Calculated properties

Within r²SCAN+SOC, TaScS4 (P2/m, #10) is found to have a valence spin splitting of 0.00 meV, a valence spin splitting coefficient α of 0.00 eV Å, a conduction spin splitting of 0.00 meV and a conduction spin splitting coefficient α of 0.00 eV Å.
Sn12SrNa10 (I-43m, #217) was studied in r²SCAN+SOC, where its valence spin splitting equals 5 meV, its valence spin splitting coefficient α equals 0.10 eV Å and its conduction spin splitting equals 0.00 meV.
RuSe2 (Pnnm, #58) was studied in r²SCAN+SOC, where its valence spin splitting equals 0.00 meV, its valence spin splitting coefficient α equals 0.00 eV Å, its conduction spin splitting equals 0.00 meV and its conduction spin splitting coefficient α equals 0.00 eV Å.
Within r²SCAN+SOC, SnRb2S3 (C2/m, #12) is found to have a valence spin splitting of 0.00 meV, a valence spin splitting coefficient α of 0.00 eV Å, a conduction spin splitting of 0.00 meV and a conduction spin splitting coefficient α of 0.00 eV Å.
Within r²SCAN+SOC, Ag2ZnF8 (P21/c) is found to have a valence spin splitting of 0.00 meV, a valence spin splitting coefficient α of 0.00 eV Å, a conduction spin splitting of 0.00 meV and a conduction spin splitting coefficient α of 0.00 eV Å.
Within r²SCAN+SOC, Cs2Rb2TeSe (P4mm) is found to have a valence spin splitting of 0.00 meV and a conduction spin splitting of 0.00 meV.
Within r²SCAN+SOC, TeSe2 (R-3m, #166) is found to have a valence spin splitting of 0.00 meV, a valence spin splitting coefficient α of 0.00 eV Å, a conduction spin splitting of 0.00 meV and a conduction spin splitting coefficient α of 0.00 eV Å.
Within r²SCAN+SOC, TiCs2Se3 (C2/m, #12) is found to have a valence spin splitting of 0.00 meV, a valence spin splitting coefficient α of 0.00 eV Å, a conduction spin splitting of 0.00 meV and a conduction spin splitting coefficient α of 0.00 eV Å.
Within r²SCAN+SOC, FrSbBrF3 (P-1, #2) is found to have a valence spin splitting of 0.00 meV, a valence spin splitting coefficient α of 0.00 eV Å, a conduction spin splitting of 0.00 meV and a conduction spin splitting coefficient α of 0.00 eV Å.
Within r²SCAN+SOC, MgWO6Te (R3, #146) is found to have a valence spin splitting of 8 meV, a conduction spin splitting of 14 meV and a conduction spin splitting coefficient α of 0.23 eV Å.
CsTaWO6 (Imma) was studied in r²SCAN+SOC, where its valence spin splitting equals 0.00 meV, its valence spin splitting coefficient α equals 0.00 eV Å, its conduction spin splitting equals 0.00 meV and its conduction spin splitting coefficient α equals 0.00 eV Å.
Nb3SeIBr3Cl3 (P3m1, #156) was studied in r²SCAN+SOC, where its valence spin splitting equals 13 meV, its valence spin splitting coefficient α equals 0.06 eV Å and its conduction spin splitting equals 0.00 meV.
Within r²SCAN+SOC, IrRh2Li3O6 (C2/m, #12) is found to have a valence spin splitting of 0.00 meV, a valence spin splitting coefficient α of 0.00 eV Å, a conduction spin splitting of 0.00 meV and a conduction spin splitting coefficient α of 0.00 eV Å.
Within r²SCAN+SOC, C3H8AgN5O2 (P21, #4) is found to have a valence spin splitting of 0.00 meV and a conduction spin splitting of 1 meV.
RhBa4AsBr2 (P2/m, #10) was studied in r²SCAN+SOC, where its valence spin splitting equals 0.00 meV, its valence spin splitting coefficient α equals 0.00 eV Å, its conduction spin splitting equals 0.00 meV and its conduction spin splitting coefficient α equals 0.00 eV Å.
Within r²SCAN+SOC, K2SeO4 (Fddd, #70) is found to have a valence spin splitting of 0.00 meV, a valence spin splitting coefficient α of 0.00 eV Å, a conduction spin splitting of 0.00 meV and a conduction spin splitting coefficient α of 0.00 eV Å.